Rb₃La₂PuS₆ (space group C2/m) / r2SCAN+rVV10 / effective mass of electrons: 33.00 m0
Rb₂CaEuSb₂ (space group P4̄m2) / r2SCAN+rVV10 / effective mass of electrons: 0.78 m0
NaSn₂Cl₅ (space group Pnnm) / r2SCAN+rVV10 / effective mass of electrons: 1.30 m0
CuGaI3Br (space group P1) / r2SCAN+rVV10 / effective mass of electrons: 0.88 m0
Tl₄Mg₃SnF₁₂ (space group Im3̄m) / r²SCAN / effective mass of electrons: 0.50 m0
Rb₃LiCu₂Cl₈ (space group C2/m) / r2SCAN+rVV10 / effective mass of electrons: 5.80 m0
BiCdFeO₄ (space group Cmcm) / r2SCAN+U / effective mass of electrons: 1.90 m0
C4H6N2O6 (space group P-1) / r2SCAN+rVV10 / effective mass of electrons: 6.40 m0
Ca3Si4P6 (space group P21/m) / r²SCAN / effective mass of electrons: 0.56 m0
BaCa₂V₂O₈ (space group R3̄m) / r²SCAN / effective mass of electrons: 3.00 m0
LiAg₄Cl₅ (space group P3m1) / r2SCAN+rVV10 / effective mass of electrons: 0.63 m0
C₈H₇BrO (space group Cc) / r2SCAN+rVV10 / effective mass of electrons: 20.00 m0
K₂NaLaF₆ (space group P2₁/c) / r²SCAN / effective mass of electrons: 0.59 m0
K₂PaCl₄F₂ (space group C2/m) / r2SCAN+rVV10 / effective mass of electrons: 8.80 m0
Hg2O2HBr (space group Cmmm) / r²SCAN / effective mass of electrons: 0.32 m0
K₂CdGeSe₄ (space group I4̄) / r2SCAN+rVV10 / effective mass of electrons: 0.32 m0